DFT results

cubic ordered In0.75Ga0.25Sb (space group P-43m, No. 215) by PBEsol (remark: doubtful: it includes the strain energy of another functional's geometry) → excess enthalpy over a mechanical mixture of F-43m InSb and F-43m GaSb 10.03 meV atom⁻¹
TiSi2O6 (space group C222), neutral Ti vacancy, 36-atom cell by HSEsol (remark: doubtful) → calculated widest DOS gap near the Fermi level EF 2.445 eV